Computed values

With r2SCAN+rVV10, we obtain for tricarbonyl(trimethylenemethane)ruthenium adsorbed on a full inhibitor layer of benzoic acid (bound by PhCOOH → C7H5O2* + ½ H2; 1.9 per nm²) on bare (0001) face of ruthenium (in-plane cell area 1.57 nm²) (remark: not checked against measurements) a molecular adsorption energy (negative if bound) of -0.66 eV.

With r2SCAN+rVV10, we obtain for the reaction [C2H5S]* + MoCl5 → Cl* + [C2H5S]MoCl4* at a full inhibitor layer of diethyl disulfide (bound by Et2S2 → 2 C2H5S*; 2.8 per nm²), less one molecule per cell, on bare TiN(100) (1.78 nm² cell) (remark: not checked against measurements; from a constrained structure, not a true saddle) a transition-state energy relative to the separated reactants of -3.79 eV.